Calculated properties

monoclinic zirconium(IV) oxide (space group P2_1/c) by rev-vdW-DF2 (remark: not checked against measurements) → free energy of formation at 200 °C from solid zirconium and O2 gas at 1 bar, with harmonic phonons -3.298 eV per atom, free energy of formation at 300 °C from solid zirconium and O2 gas at 1 bar, with harmonic phonons -3.233 eV per atom, free energy of formation at 400 °C from solid zirconium and O2 gas at 1 bar, with harmonic phonons -3.170 eV per atom